Computed values

Calculations on the fluorine-barium pair (FO–BaHf) in monoclinic hafnium oxide (minimum-energy configuration at every charge state) with HSE (remark: not checked against measurements) yield a minimum principal component of the elastic dipole tensor, charge state -1, Fermi level at the valence band maximum (positive for expansion) of 16.4 eV, an elastic dipole P$_{mid}$ (intermediate eigenvalue, positive for outward expansion of the crystal), charge -1, E$_F$ = VBM of 24.8 eV and a largest principal value of the elastic dipole tensor in charge state -1 with the Fermi level at the VBM (positive for lattice expansion) of 35.7 eV. Calculations on Y on Al's site next to a vacancy of N in wurtzite AlN in P63mc (in its lowest form at each charge) with DD-r²SCAN (remark: not checked against measurements) yield a minimum principal component of the elastic dipole tensor, charge state +1, Fermi level at the valence band maximum (positive for expansion) of 9.0 eV, an elastic dipole P$_{mid}$ (intermediate eigenvalue, positive for outward expansion of the crystal), charge +1, E$_F$ = VBM of 12.3 eV and a largest principal value of the elastic dipole tensor in charge state +1 with the Fermi level at the VBM (positive for lattice expansion) of 16.4 eV. Calculations on the gallium-carbon pair (GaSi–CO) in α-quartz silica in P3$_2$21, trigonal (minimum-energy configuration at every charge state) with DD-r²SCAN (remark: the supercell may bias an open shell's anisotropy; not checked against measurements) yield a lowest eigenvalue of the elastic dipole tensor in charge state 0 (positive for lattice expansion) of -15.7 eV, an intermediate principal elastic dipole component, charge 0 (sign convention: positive = expansive) of 0.9 eV and a highest principal component of the elastic dipole tensor, P$_{max}$ (charge state 0, positive for expansion of the host) of 16.5 eV.